DFT results

| formula | space group | system | method | remark | result |
|---|---|---|---|---|---|
| ScRuZn5 | P4/mmm | +2.4% biaxial strain in the (001) plane | DFT-LDA | - | N(E) within ~0.2 eV of E<sub>F</sub> 0.627 states/eV per atom |
| Zr<sub>3</sub>S<sub>4</sub>Te<sub>2</sub> | P3m1, No. 156 | at p = 1.5 GPa | DFT (r2SCAN) | - | N(E) within ~0.2 eV of E<sub>F</sub> 0.216 states/eV per atom |
| Pt<sub>4</sub>FeMn<sub>3</sub> | P4/mmm, No. 123 | at the lattice parameters of Mn<sub>3</sub>FeCo<sub>4</sub> | DFT (r2SCAN) | - | N(E) within ~0.2 eV of E<sub>F</sub> 0.697 states/eV per atom; spin polarisation of the electronic states near the Fermi level -61.71 %; largest atomic spin magnetic moment 3.810 μB |
| Na2IrBr6 | Fm-3m | - | AM05 | - | N(E) within ~0.2 eV of E<sub>F</sub> 0.795 states/eV per atom |
| TaRuCo2 | I4/mmm | -0.8% biaxial strain in the (001) plane | DFT-LDA | - | N(E) within ~0.2 eV of E<sub>F</sub> 0.846 states/eV per atom; mean Fermi speed 2.990 10⁵ m/s |
| AlAu<sub>5</sub>NiRu | Pmm2, No. 25 | - | DFT-LDA | - | N(E) within ~0.2 eV of E<sub>F</sub> 0.878 states/eV per atom |
| Pb2SnHg2Se5 | I4mm | - | DFT (PBEsol) | - | N(E) within ~0.2 eV of E<sub>F</sub> 0.226 states/eV per atom |
| Al<sub>3</sub>Ni<sub>3</sub>Si | R-3m, No. 166 | - | hybrid DFT (HSE06) | - | N(E) within ~0.2 eV of E<sub>F</sub> 0.246 states/eV per atom; G<sub>Hill</sub> 86.84 GPa; modulus of elasticity (Hill average) 220.4 GPa; single-crystal elastic constant C11 298.8 GPa; single-crystal elastic constant C12 109.9 GPa; single-crystal elastic constant C13 82.10 GPa |
| SrNiRuGe2 | I-4m2 | +1.6% biaxial strain in the (100) plane | hybrid DFT (HSE06) | - | N(E) within ~0.2 eV of E<sub>F</sub> 0.214 states/eV per atom |
| Cr<sub>2</sub>Ti<sub>3</sub> | I4/mmm, No. 139 | - | optB88-vdW | - | N(E) within ~0.2 eV of E<sub>F</sub> 1.613 states/eV per atom |
| Hf3Zr3PdSb2 | P-62m | - | DFT (r2SCAN) | - | N(E) within ~0.2 eV of E<sub>F</sub> 0.584 states/eV per atom |
| intermetallic TbPt4Au | No. 216 | on the lattice of TbNi4Au | DFT (PBEsol) | - | N(E) within ~0.2 eV of E<sub>F</sub> 1.421 states/eV per atom; spin polarisation of the electronic states near the Fermi level -75.42 %; largest atomic spin magnetic moment 5.910 μB |
| Pt<sub>3</sub>Zr | I4/mmm, No. 139 | - | DFT (r2SCAN) | - | N(E) within ~0.2 eV of E<sub>F</sub> 0.397 states/eV per atom; mean Fermi speed 4.639 10⁵ m/s; G<sub>Hill</sub> 100.0 GPa; modulus of elasticity (Hill average) 262.9 GPa; single-crystal elastic constant C11 326.3 GPa; single-crystal elastic constant C12 191.3 GPa |
| Zr2TiBi | Cmcm | - | DFT (r2SCAN) | doubtful: it relaxed to a cell whose proportions differ from the given one's by over 8% | N(E) within ~0.2 eV of E<sub>F</sub> 1.137 states/eV per atom |
| Pt<sub>3</sub>ZrGe<sub>2</sub>Si<sub>2</sub> | Pm, No. 6 | - | r2SCAN+rVV10 | - | N(E) within ~0.2 eV of E<sub>F</sub> 0.371 states/eV per atom |
| In<sub>2</sub>NiIr<sub>2</sub>Nb<sub>3</sub>Mg | Amm2, No. 38 | at the lattice parameters of MgZr<sub>3</sub>Ir<sub>2</sub>NiIn<sub>2</sub> | hybrid DFT (HSE06) | - | N(E) within ~0.2 eV of E<sub>F</sub> 0.358 states/eV per atom |
| BaEuAg2Cu2Ge4 | C222 | - | HISS | - | N(E) within ~0.2 eV of E<sub>F</sub> 0.291 states/eV per atom; spin polarisation of the electronic states near the Fermi level 0.49 %; largest atomic spin magnetic moment 6.968 μB |
| SnCuAgY | F-43m, No. 216 | - | hybrid DFT (HSE06) | - | N(E) within ~0.2 eV of E<sub>F</sub> 0.244 states/eV per atom |
| Ni<sub>3</sub>Pt<sub>5</sub>Co<sub>2</sub> | C2/m, No. 12 | biaxial ε<sub>∥</sub> = +1.6%, (001) plane | optB88-vdW | - | N(E) within ~0.2 eV of E<sub>F</sub> 1.283 states/eV per atom; spin polarisation of the electronic states near the Fermi level -57.94 %; largest atomic spin magnetic moment 1.855 μB |
| CoRuMo | P6<sub>3</sub>/mmc, No. 194 | +2.25% [1-100] uniaxial strain | DFT (r2SCAN) | - | N(E) within ~0.2 eV of E<sub>F</sub> 0.600 states/eV per atom; E(ε) − E(0) 7.835 meV/atom; stress along the uniaxial loading direction (positive for tension) 8.671 GPa |
| Au<sub>2</sub>YMg | P4/mmm, No. 123 | - | DFT (r2SCAN) | - | N(E) within ~0.2 eV of E<sub>F</sub> 0.449 states/eV per atom; mean Fermi speed 7.558 10⁵ m/s; G<sub>Hill</sub> 32.08 GPa; modulus of elasticity (Hill average) 85.67 GPa; energy relative to the P63/mmc phase 60.60 meV/atom; Poisson's ratio from the Hill-averaged bulk and shear moduli 0.335 |
| Ni<sub>2</sub>Mg<sub>2</sub>Si<sub>3</sub> | C2/m, No. 12 | -2% [100] uniaxial strain | DFT-LDA | - | N(E) within ~0.2 eV of E<sub>F</sub> 0.293 states/eV per atom |
| ZrPtSe2Te2 | P-3m1 | - | HSE06+D3(BJ) | - | N(E) within ~0.2 eV of E<sub>F</sub> 0.171 states/eV per atom |
| Pt<sub>3</sub>TcO<sub>6</sub> | Cmmm, No. 65 | biaxial ε<sub>∥</sub> = +1.5%, (010) plane | rev-vdW-DF2 | - | N(E) within ~0.2 eV of E<sub>F</sub> 0.459 states/eV per atom; E(ε) − E(0) 5.127 meV/atom; direction-averaged in-plane stress σ<sub>ip</sub> (positive for tension) 4.867 GPa |